DFT results

MgO (Fm-3m) by an optimally tuned hybrid => calculated band gap 8.20 eV [experiment: band gap = 7.77 eV (rocksalt, 300 K)]
Sn7TiO16 (Fmmm, no. 69) by DFT-HSE06 => calculated band gap 3.47 eV